DFT results

Within r2SCAN+rVV10 on rescaled PBEsol geometries, adsorbed atomic H on the (111) surface of Pt in Fm-3m (unreconstructed, with the B step (close-packed, with a triangular microfacet), on the vicinal (332) surface with terraces 12.8 Å wide, one H per 8.3 Å of step) (remark: not checked against measurements) is found to have a step-edge binding energy Eb (most favourable terrace site to most favourable step site, positive for attraction to the step) of -0.06 eV, a step energy change Δβ per unit length (H moved from terrace to step) of 7 meV/Å, a log₁₀(θ_step/θ_terrace) for the most favorable step and terrace sites in the dilute Boltzmann limit at 25 °C of -1.0, a log₁₀(θ_step/θ_terrace) for the most favorable step and terrace sites in the dilute Boltzmann limit at 200 °C of -0.7 and a log₁₀(θ_step/θ_terrace) for the most favorable step and terrace sites in the dilute Boltzmann limit at 400 °C of -0.5.

Adsorbed atomic Se on the (111) surface of Cu in Fm-3m (unreconstructed, with the B step (close-packed, with a triangular microfacet), on the vicinal (332) surface with terraces 11.7 Å wide, one Se per 7.6 Å of step) was studied in GGA-PBEsol (remark: not checked against measurements), where its step-edge binding energy Eb (most favourable terrace site to most favourable step site, positive for attraction to the step) equals 0.38 eV, its step energy change Δβ per unit length (Se moved from terrace to step) equals -50 meV/Å, its log₁₀(θ_step/θ_terrace) for the most favorable step and terrace sites in the dilute Boltzmann limit at 25 °C equals 6.4, its log₁₀(θ_step/θ_terrace) for the most favorable step and terrace sites in the dilute Boltzmann limit at 200 °C equals 4.1 and its log₁₀(θ_step/θ_terrace) for the most favorable step and terrace sites in the dilute Boltzmann limit at 400 °C equals 2.9.

Within GGA-PBEsol, the solute element Mo at the (0001)-oriented free surface of Ru in P6_3/mmc (unreconstructed, with the B step (close-packed, with a triangular microfacet), on the vicinal (01-19) surface with terraces 10.5 Å wide on average, between A and B steps in turn, one Mo per 8.1 Å of step) (remark: not checked against measurements) is found to have a step-edge binding energy Eb (most favourable terrace site to most favourable step site, positive for attraction to the step) of 0.15 eV, a step energy change Δβ per unit length (Mo moved from terrace to step) of -18 meV/Å, a log₁₀(θ_step/θ_terrace) for the most favorable step and terrace sites in the dilute Boltzmann limit at 25 °C of 2.5, a log₁₀(θ_step/θ_terrace) for the most favorable step and terrace sites in the dilute Boltzmann limit at 200 °C of 1.6 and a log₁₀(θ_step/θ_terrace) for the most favorable step and terrace sites in the dilute Boltzmann limit at 400 °C of 1.1.

Within GGA-PBEsol, adsorbed atomic C on the (110) surface of Mo in Im-3m (unreconstructed, with the step along [1-11], on the vicinal (5 4 -1) surface with terraces 11.5 Å wide, one C per 8.1 Å of step) (remark: not checked against measurements; the binding is too near zero to tell its sign) is found to have a step-edge binding energy Eb (most favourable terrace site to most favourable step site, positive for attraction to the step) of -0.04 eV, a step energy change Δβ per unit length (C moved from terrace to step) of 5 meV/Å, a log₁₀(θ_step/θ_terrace) for the most favorable step and terrace sites in the dilute Boltzmann limit at 25 °C of -0.7, a log₁₀(θ_step/θ_terrace) for the most favorable step and terrace sites in the dilute Boltzmann limit at 200 °C of -0.4 and a log₁₀(θ_step/θ_terrace) for the most favorable step and terrace sites in the dilute Boltzmann limit at 400 °C of -0.3.

Atomic oxygen adsorbed on the (111) surface of Ni in Fm-3m (unreconstructed, with the A step (close-packed, with a square microfacet), on the vicinal (557) surface with terraces 12.0 Å wide, one O per 7.3 Å of step) was studied in RPBE on rescaled PBEsol geometries (remark: not checked against measurements), where its step-edge binding energy Eb (most favourable terrace site to most favourable step site, positive for attraction to the step) equals 0.17 eV, its step energy change Δβ per unit length (O moved from terrace to step) equals -22 meV/Å, its log₁₀(θ_step/θ_terrace) for the most favorable step and terrace sites in the dilute Boltzmann limit at 25 °C equals 2.9, its log₁₀(θ_step/θ_terrace) for the most favorable step and terrace sites in the dilute Boltzmann limit at 200 °C equals 1.8 and its log₁₀(θ_step/θ_terrace) for the most favorable step and terrace sites in the dilute Boltzmann limit at 400 °C equals 1.3.